First-principles data

According to LAK on r2SCAN geometries, a Ga atom (neighbours O at 1.84, 1.86, 1.91 and 1.94 Å; nearest metal Ga at 2.81 Å; 4.01 Å from the defect) at an O vacancy with two H 3.0 Å away (charge +1; as H2; the missing O was bonded to 1 Ga and 2 Zn; the metals nearest to the vacant site are Ga at 1.8 Å, Zn at 2.6 Å, Zn at 2.8 Å, In at 3.1 Å and Ga at 3.7 Å) in low-density a-InGaZnO<sub>4</sub> (ρ = 4.75 g/cm³) (remark: a learned potential made the glass; the structure isn't a minimum in HSE06; this form is never the stable one in HSE06) has a s-projected atomic spin population (PAW sphere) of 0.001 electrons, a p contribution to the atom's net spin in its projector augmented-wave (PAW) sphere of -0.001 electrons and a d spin density integrated over the atom's PAW sphere of 0.002 electrons. At the HSE06 on r2SCAN geometries level, an H atom (neighbours Ga at 1.60 Å (which has 3 O), Ga at 2.07 Å (3 O); nearest O at 2.62 and 2.81 Å) at an O vacancy holding one H (charge 0; as H on metal; the missing O was bonded to 2 Ga and 1 Zn; nearest metals Ga at 1.8 Å, Ga at 1.9 Å, Zn at 2.1 Å, Zn at 3.5 Å and In at 3.7 Å) in a-InGaZnO (In:Ga:Zn = 1:4:1) (remark: a learned potential made the glass; it may ionize in a larger cell; this form is never the stable one in HSE06) shows a s-projected atomic spin population (PAW sphere) of -0.006 electrons.